compound  case  functional  remark  result
formation of [Si(C2O4)2(OH)2]²⁻ and 2 H2O from [Si(C2O4)(OH)4]²⁻ and C2H2O4 in aqueous solution  ligand, in any protonation state: oxalate  r2SCAN-D4/SMD//B3LYP-D4 with no outer waters  not checked against measurements, and ωB97M-V/SMD's mean absolute error on binding constants is 8.1 log units  base-10 logarithm of the equilibrium constant at 25 °C 18.3
the aqueous equilibrium [RuO(H2O)5]²⁺ + NH3 ⇌ [RuO(NH3)(H2O)4]²⁺ + H2O  -  ωB97M-V/C-PCM//B3LYP-D4 with no outer waters  not checked against measurements, and ωB97M-V/SMD's mean absolute error on binding constants is 8.1 log units  base-10 logarithm of the equilibrium constant at 25 °C 13.4
aqueous equilibrium [GeCl(OH)3] + Cl⁻ + H⁺ ⇌ [GeCl2(OH)2(H2O)]  -  LC-ωPBE-D3(BJ)/SMD//B3LYP-D4 with no outer waters and a literature proton hydration energy  not checked against measurements, and ωB97M-V/SMD's mean absolute error on binding constants is 8.1 log units  base-10 logarithm of the equilibrium constant at 25 °C 0.8
reaction of [TaO(OH)3(H2O)2] with C10H16N2O8 in water to give [Ta(C10H12N2O8)(OH)(H2O)] and 4 H2O  ligand, in any protonation state: ethylenediaminetetraacetate  PBE0-D3(BJ)/SMD//B3LYP-D4 with 12 explicit outer waters  not checked against measurements, and ωB97M-V/SMD's mean absolute error on binding constants is 1.8 log units  base-10 logarithm of the equilibrium constant at 25 °C 14.6
reaction of [WO2(OH)2(H2O)2] with C2H2O4 in water to give [WO(C2O4)(OH)2(H2O)] and 2 H2O  ligand, in any protonation state: oxalate  ωB97M-V/SMD//B3LYP-D4 with 12 explicit outer waters  not checked against measurements, and ωB97M-V/SMD's mean absolute error on binding constants is 1.8 log units; a species often fell apart among outer waters  base-10 logarithm of the equilibrium constant at 25 °C 3.8; standard free energy of reaction (ΔG°_r, 25 °C) -21.7 kJ mol⁻¹
complexation reaction [WO4]²⁻ + HF = [WO3F(OH)]²⁻ in water  -  ωB97M-V/SMD//B3LYP-D4 with 12 explicit outer waters plus a DLPNO-CCSD(T) correction found without them  not checked against measurements, and ωB97M-V/SMD's mean absolute error on binding constants is 1.8 log units  base-10 logarithm of the equilibrium constant at 25 °C -0.3
aqueous equilibrium [MoO3(OH)]⁻ + C9H7NO ⇌ [MoO3(C9H6NO)(H2O)]⁻  ligand, in any protonation state: 8-hydroxyquinolinate  PBE0-D3(BJ)/SMD//B3LYP-D4 with 12 explicit outer waters  not checked against measurements, and ωB97M-V/SMD's mean absolute error on binding constants is 1.8 log units  base-10 logarithm of the equilibrium constant at 25 °C 3.2
the aqueous equilibrium [Zr(OH)4(H2O)2] + NCS⁻ + H⁺ ⇌ [Zr(NCS)(OH)3(H2O)2] + H2O  ligand, in any protonation state: thiocyanate  ωB97M-V/SMD//B3LYP-D4 with 12 explicit outer waters  not checked against measurements, and ωB97M-V/SMD's mean absolute error on binding constants is 1.8 log units  base-10 logarithm of the equilibrium constant at 25 °C 5.1; standard free energy of reaction (ΔG°_r, 25 °C) -29.0 kJ mol⁻¹
aqueous-phase reaction [Hf(OH)2(H2O)6]²⁺ + C5H8O2 → [Hf(C5H7O2)(OH)(H2O)4]²⁺ + 3 H2O  ligand, in any protonation state: acetylacetonate  r2SCAN-D4/SMD//B3LYP-D4 with 12 explicit outer waters  not checked against measurements, and ωB97M-V/SMD's mean absolute error on binding constants is 1.8 log units  base-10 logarithm of the equilibrium constant at 25 °C 10.6
reaction of [Ge(HO2)(OH)5]²⁻ with H2O2 in water to give [Ge(HO2)2(OH)4]²⁻ and H2O  ligand, in any protonation state: peroxide  r2SCAN-D4/SMD//B3LYP-D4 with 12 explicit outer waters  not checked against measurements, and ωB97M-V/SMD's mean absolute error on binding constants is 1.8 log units  base-10 logarithm of the equilibrium constant at 25 °C 2.5
reaction of [Ge(HO2)2(OH)4]²⁻ with H2O2 in water to give [Ge(HO2)3(OH)3]²⁻ and H2O  ligand, in any protonation state: peroxide  ωB97M-V/SMD//B3LYP-D4 with no outer waters  not checked against measurements, and ωB97M-V/SMD's mean absolute error on binding constants is 8.1 log units  base-10 logarithm of the equilibrium constant at 25 °C 1.1; standard free energy of reaction (ΔG°_r, 25 °C) -6.2 kJ mol⁻¹
aqueous equilibrium [TaO(OH)4(H2O)]⁻ + C2H5NO2 ⇌ [TaO(C2H4NO2)(OH)3]⁻ + 2 H2O  ligand, in any protonation state: glycinate  DLPNO-CCSD(T)/CBS//B3LYP-D4 plus ωB97M-V/SMD solvation with no outer waters  not checked against measurements, and ωB97M-V/SMD's mean absolute error on binding constants is 8.1 log units  base-10 logarithm of the equilibrium constant at 25 °C 7.3
reaction [GeF3(OH)(H2O)2] + HF ⇌ [GeF4(H2O)2] + H2O in aqueous solution  -  ωB97M-V/SMD//B3LYP-D4 with 12 explicit outer waters plus a DLPNO-CCSD(T) correction found without them  not checked against measurements, and ωB97M-V/SMD's mean absolute error on binding constants is 1.8 log units  base-10 logarithm of the equilibrium constant at 25 °C 5.5
reaction [Sb(OH)3] + C6H8O7 ⇌ [Sb(C6H6O7)(OH)(H2O)] + H2O in aqueous solution  ligand, in any protonation state: citrate  PBE0-D3(BJ)/SMD//B3LYP-D4 with 12 explicit outer waters  not checked against measurements, and ωB97M-V/SMD's mean absolute error on binding constants is 1.8 log units  base-10 logarithm of the equilibrium constant at 25 °C 5.2
solution-phase exchange [Si(C2H3O2)(OH)4]⁻ + C2H4O2 ⇄ [Si(C2H3O2)2(OH)3]⁻ + H2O (solvent: water)  ligand, in any protonation state: acetate  ωB97M-V/C-PCM//B3LYP-D4 with no outer waters  not checked against measurements, and ωB97M-V/SMD's mean absolute error on binding constants is 8.1 log units  base-10 logarithm of the equilibrium constant at 25 °C 1.6
solution-phase exchange [SiO(OH)3]⁻ + C2H4O3 ⇄ [Si(C2H2O3)(OH)3]⁻ + H2O (solvent: water)  ligand, in any protonation state: glycolate  r2SCAN-D4/SMD//B3LYP-D4 with no outer waters  not checked against measurements, and ωB97M-V/SMD's mean absolute error on binding constants is 8.1 log units  base-10 logarithm of the equilibrium constant at 25 °C 9.7
reaction of [SiF5(OH)]²⁻ with HF in water to give [SiF6]²⁻ and H2O  -  DLPNO-CCSD(T)/CBS//B3LYP-D4 plus ωB97M-V/SMD solvation with no outer waters  not checked against measurements, and ωB97M-V/SMD's mean absolute error on binding constants is 8.1 log units  base-10 logarithm of the equilibrium constant at 25 °C 11.4
solution-phase exchange [MoO(OH)4]⁻ + HF ⇄ [MoOF(OH)3]⁻ + H2O (solvent: water)  -  ωB97M-V/SMD//B3LYP-D4 with 12 explicit outer waters  not checked against measurements, and ωB97M-V/SMD's mean absolute error on binding constants is 1.8 log units  base-10 logarithm of the equilibrium constant at 25 °C 2.9; standard free energy of reaction (ΔG°_r, 25 °C) -16.7 kJ mol⁻¹
reaction [Ru(HO2)(OH)3(H2O)2] + H2O2 ⇌ [Ru(HO2)2(OH)2(H2O)2] + H2O in aqueous solution  ligand, in any protonation state: peroxide  ωB97M-V/SMD//B3LYP-D4 with 12 explicit outer waters  not checked against measurements, and ωB97M-V/SMD's mean absolute error on binding constants is 1.8 log units  base-10 logarithm of the equilibrium constant at 25 °C 5.8; standard free energy of reaction (ΔG°_r, 25 °C) -33.0 kJ mol⁻¹
the aqueous equilibrium [Hf(OH)4(H2O)2] + NH2OH ⇌ [Hf(NH2O)(OH)3(H2O)2] + H2O  ligand, in any protonation state: hydroxylamine  ωB97M-V/SMD//B3LYP-D4 with 12 explicit outer waters plus a DLPNO-CCSD(T) correction found without them  not checked against measurements, and ωB97M-V/SMD's mean absolute error on binding constants is 1.8 log units  base-10 logarithm of the equilibrium constant at 25 °C 6.2
reaction [VO(OH)3] + C2H2O4 ⇌ [VO(C2O4)(OH)(H2O)2] in aqueous solution  ligand, in any protonation state: oxalate  r2SCAN-D4/SMD//B3LYP-D4 with 12 explicit outer waters  not checked against measurements, and ωB97M-V/SMD's mean absolute error on binding constants is 1.8 log units  base-10 logarithm of the equilibrium constant at 25 °C 4.1
reaction of [WO2(OH)2(H2O)2] with C2H4O3 in water to give [WO(C2H2O3)(OH)2(H2O)] and 2 H2O  ligand, in any protonation state: glycolate  PBE0-D3(BJ)/SMD//B3LYP-D4 with 12 explicit outer waters  not checked against measurements, and ωB97M-V/SMD's mean absolute error on binding constants is 1.8 log units  base-10 logarithm of the equilibrium constant at 25 °C 7.8
reaction [NbOCl(OH)3(H2O)]⁻ + Cl⁻ + H⁺ ⇌ [NbOCl2(OH)2(H2O)]⁻ + H2O in aqueous solution  -  PBE0-D3(BJ)/SMD//B3LYP-D4 with 12 explicit outer waters  not checked against measurements, and ωB97M-V/SMD's mean absolute error on binding constants is 1.8 log units  base-10 logarithm of the equilibrium constant at 25 °C -3.0
binding of H2NSO3⁻ to [TaO(OH)3(H2O)2] in water with uptake of one H⁺ to form [Ta(H2NSO3)(OH)4(H2O)] and H2O  ligand, in any protonation state: sulfamate  ωB97M-V/SMD//B3LYP-D4 with no outer waters and a literature proton hydration energy  not checked against measurements, and ωB97M-V/SMD's mean absolute error on binding constants is 8.1 log units  base-10 logarithm of the equilibrium constant at 25 °C 2.4; standard free energy of reaction (ΔG°_r, 25 °C) -14.0 kJ mol⁻¹
solution-phase exchange [CrO2(O2)(OH)]⁻ + H2O2 ⇄ [CrO(O2)2(OH)]⁻ + H2O (solvent: water)  ligand, in any protonation state: peroxide  ωB97M-V/SMD//B3LYP-D4 with 12 explicit outer waters  not checked against measurements, and ωB97M-V/SMD's mean absolute error on binding constants is 1.8 log units  base-10 logarithm of the equilibrium constant at 25 °C 5.2; standard free energy of reaction (ΔG°_r, 25 °C) -29.5 kJ mol⁻¹
solution-phase exchange [SbF2(OH)2]⁻ + HF ⇄ [SbF3(OH)]⁻ + H2O (solvent: water)  -  ωB97M-V/SMD//B3LYP-D4 with 12 explicit outer waters  not checked against measurements, and ωB97M-V/SMD's mean absolute error on binding constants is 1.8 log units  base-10 logarithm of the equilibrium constant at 25 °C 2.6; standard free energy of reaction (ΔG°_r, 25 °C) -14.6 kJ mol⁻¹
reaction [Ge(OH)4] + C2H5NO2 ⇌ [Ge(C2H4NO2)(OH)3] + H2O in aqueous solution  ligand, in any protonation state: acetohydroxamate  ωB97M-V/C-PCM//B3LYP-D4 with no outer waters  not checked against measurements, and ωB97M-V/SMD's mean absolute error on binding constants is 8.1 log units  base-10 logarithm of the equilibrium constant at 25 °C 2.7
the aqueous equilibrium [HfF(OH)(H2O)5]²⁺ + HF ⇌ [HfF2(H2O)6]²⁺  -  r2SCAN-D4/SMD//B3LYP-D4 with 12 explicit outer waters  not checked against measurements, and ωB97M-V/SMD's mean absolute error on binding constants is 1.8 log units  base-10 logarithm of the equilibrium constant at 25 °C 2.5
the aqueous equilibrium [ReO3(OH)(H2O)] + H4SiO4 ⇌ [ReO3(H3SiO4)(H2O)2]  ligand, in any protonation state: silicate  r2SCAN-D4/SMD//B3LYP-D4 with 12 explicit outer waters  not checked against measurements, and ωB97M-V/SMD's mean absolute error on binding constants is 1.8 log units; a species may have a lower form  base-10 logarithm of the equilibrium constant at 25 °C -1.8
solution-phase exchange [SbF(OH)5]⁻ + HF ⇄ [SbF2(OH)4]⁻ + H2O (solvent: water)  -  ωB97M-V/SMD//B3LYP-D4 with 12 explicit outer waters plus a DLPNO-CCSD(T) correction found without them  not checked against measurements, and ωB97M-V/SMD's mean absolute error on binding constants is 1.8 log units  base-10 logarithm of the equilibrium constant at 25 °C 4.6
solution-phase exchange [MoOF4(OH)]⁻ + HF ⇄ [MoOF5]⁻ + H2O (solvent: water)  -  ωB97M-V/SMD//B3LYP-D4 with no outer waters  not checked against measurements, and ωB97M-V/SMD's mean absolute error on binding constants is 8.1 log units  base-10 logarithm of the equilibrium constant at 25 °C 2.5; standard free energy of reaction (ΔG°_r, 25 °C) -14.0 kJ mol⁻¹
the aqueous equilibrium [SiF4(OH)]⁻ + HF ⇌ [SiF5(H2O)]⁻  -  ωB97M-V/C-PCM//B3LYP-D4 with no outer waters  not checked against measurements, and ωB97M-V/SMD's mean absolute error on binding constants is 8.1 log units  base-10 logarithm of the equilibrium constant at 25 °C 3.7